Calculated properties

Formula  Symmetry  Case  Theory  Remark  Result
Al2 In1 Lu1 O6  No. 164  -  DFT-HSE06  -  calculated band gap 4.38 eV
B2 F10 Li3 Na1  No. 12  (001) biaxial strain, ε_∥ = +1%, ε_⊥ = 0  WC  -  calculated smallest direct gap 7.486 eV
BeCu2GeS4  I-42m  -  SOGGA  -  formation energy -0.51 eV/atom
HfCoZn  Cmcm  +1.5% uniaxial strain along [100], other dimensions held  HSE12s+SOC  -  calculated band gap 0.00 eV
MgCdZn2  Cmmm  -  DFT-PBEsol  -  volume 17.6 Å³/atom
Au1 La1 Se2  No. 58  (010) biaxial strain, ε = -4.5%  MN15  -  calculated smallest direct gap 3.467 eV
Ru1 Si2 Y2  No. 127  -  PET-OMAD-S (machine-learned potential)  -  elastic constant C11 -2857 GPa; elastic constant C12 3150 GPa; elastic constant C13 79.46 GPa; elastic constant C33 185.8 GPa; elastic constant C44 82.41 GPa
Cd1 S3 Te1 Zn3  No. 156  uniaxially strained by +1.5% along [1-100]  DFT-PBEsol  -  lowest optical phonon at the zone centre (negative if imaginary) 36.75 cm⁻¹
As1 Bi1 O8 Ta2  No. 2  -  DFT-HSE06  -  calculated band gap 4.01 eV
Pb3 Se2 Te2 Zn1  No. 166  -  GFN1-xTB (tight binding)  -  volume 26.9 Å³/atom
Au2 Pd1 Zn2  No. 166  at a pressure of 4.5 GPa  DFT-r2SCAN  -  lattice constant a 4.280 Å; lattice constant c 14.18 Å; density 13.97 g/cm³; mean distance to the nearest neighbour 2.603 Å; shortest distance from Au to its first shell of neighbours 2.594 Å; longest distance from Au to its first shell of neighbours 3.237 Å
ZrAgGa  F-43m  -  PET-OMat-S (machine-learned potential)  -  volume 20.8 Å³/atom
Zn3As2O8  P-1  -  DFT-PBEsol  without LO-TO splitting  highest zone-center phonon frequency 828 cm-1
Ti2WC2Si  P-6m2  -  PET-MAD-S 1.6 (machine-learned potential)  -  shear modulus (Hill average) 109.6 GPa; Young's modulus (Hill average) 278.3 GPa; elastic constant C11 313.3 GPa; elastic constant C12 117.8 GPa; elastic constant C13 161.2 GPa; elastic constant C33 307.1 GPa
SrAsH  P21/m  -  DFT-r2SCAN  -  volume 22.4 Å³/atom
Mg1 S1 Se1 Zn1  No. 115  (001) biaxial strain, ε = +1%  PET-OMAD-S (machine-learned potential)  -  energy relative to the unstrained cell 0.860 meV/atom; mean in-plane stress, positive in tension 0.605 GPa
KIn3Br4  Cmmm  -  DFT-PBEsol  doubtful  mean electronic relative permittivity 5.519; long-wavelength refractive index (mean over directions) 2.349
TaCuGaAl  Pmmm  -  N12  without LO-TO splitting  highest zone-center phonon frequency 359 cm-1
Br4 Cs1 Hf1 I2 Rb1  No. 8  -  DFT-PBEsol  -  volume 37.1 Å³/atom
Hg1 Rb2 Se2  No. 139  -  DFT-r2SCAN  without LO-TO splitting  highest zone-center phonon frequency 259 cm-1
Pb2Te3  R-3m  -  r2SCAN+rVV10  -  density 7.928 g/cm³; mean distance to the nearest neighbour 3.128 Å; lattice constant a 4.496 Å; lattice constant c 28.62 Å; mean distance from the Pb site to its 6 nearest neighbours 3.173 Å
Cu3 Sn1  No. 194  (11-20) biaxial strain, ε = +3%  DFT (LDA)  -  density of states within about 0.2 eV of the Fermi level 0.273 states/eV per atom; energy relative to the unstrained cell 10.68 meV/atom; mean in-plane stress, positive in tension 4.421 GPa
WAlS4  Cmmm  -  DFT-r2SCAN  -  lowest optical phonon at the zone centre (negative if imaginary) -157.2 cm⁻¹
In2ZrF6  P-3m1  -1.2% biaxial strain in the (0001) plane  optB88-vdW  -  calculated smallest direct gap 4.000 eV
Mo1 Ta3  No. 65  -  r2SCAN+D3(BJ)-ATM  -  density of states within about 0.2 eV of the Fermi level 0.979 states/eV per atom
Pb1 S4 Sc2  No. 166  -  rVV10  -  lowest optical phonon at the zone centre (negative if imaginary) 15.20 cm⁻¹
Ge1 In2 Mg1 N4  No. 6  -  DFT-r2SCAN  -  calculated smallest direct gap 0.676 eV
Cu1 La1 Mg1 P2  No. 156  -  DFT-HSE06  -  calculated smallest direct gap 1.881 eV; hole mass (harmonic mean over directions) 0.357 m_e; shear modulus (Hill average) 47.63 GPa; Young's modulus (Hill average) 118.9 GPa; elastic constant C11 150.0 GPa; elastic constant C12 40.01 GPa
Mg3 O5 Zn2  No. 12  -  DFT-HSE06  -  lattice constant a 9.929 Å; lattice constant b 2.994 Å; lattice constant c 7.325 Å; density 4.973 g/cm³; mean distance to the nearest neighbour 2.106 Å; β of the conventional cell 119.5 °
Cu1 Na5 O2 Te1  No. 123  -  DFT-HSE06  -  calculated smallest direct gap 2.810 eV
Cd1 Mg2 O6 Zn3  No. 156  (10-10) biaxial strain, ε = -0.8%  DFT-r2SCAN  -  lattice constant c 14.93 Å; density 6.264 g/cm³; mean distance to the nearest neighbour 2.127 Å; shortest distance from Zn to its first shell of neighbours 2.114 Å; longest distance from Zn to its first shell of neighbours 2.172 Å; strain normal to the (10-10) plane 0.673 %
As1 Br2 Ca1 Cl1 Pb2  No. 123  in the unit cell of Pb₂CaSbBr₂Cl  DFT-r2SCAN  -  density of states within about 0.2 eV of the Fermi level 0.056 states/eV per atom